hydroxylated α-cristobalite SiO2(101) (single silanols, 4.9 OH/nm²), band of the rock of CH3 bonded to N (mixed with the antisymmetric deformation of CH3 bonded to N; the highest in wavenumber of 3 such; 3 modes per cell) at the reacting site after the step Zn-O-H* + Hf(NMe2)4 → Zn-O-Hf(NMe2)3* + HNMe2 (earlier: ZnMe2 binds at O-H and loses Me as CH4, then H2O replaces the grafted group's Me with OH, releasing CH4), 1.6 nm² cell / r2SCAN+rVV10 (remark: not checked against measurements; the product may have lower forms) / IR intensity per cell with the field normal to the surface 21 km/mol